Simulation summary

rhombohedral ZrCe₃K₃S₈ in R3̄m, rhombohedral by r2SCAN+rVV10 shifted to the HSE06 gap → calculated onset above band gap 0.13 eV, onset of direct absorption at 10 per μm 5.04 eV, direct absorption at 589 nm 0.00 per μm, efficiency of an ideal solar cell 0.5 μm thick by direct absorption 7.3 %